## In2GaAlAs4 (I-42m), neutral Ga-on-Al antisite, 40-atom cell, from the pure elements
PBEsol+D3(BJ) results
remark: doubtful: it includes the strain energy of another functional's geometry
defect formation enthalpy ΔH_f: 0.22 eV

## ordered MoS0.5Se0.5Te, neutral Te vacancy (VTe) (site 2 of 2) in a sheet, 36-atom cell, chemical potentials of the pure elements
SevenNet-l3i5+D3(BJ) (machine-learned potential) results
defect formation enthalpy ΔH_f: 1.63 eV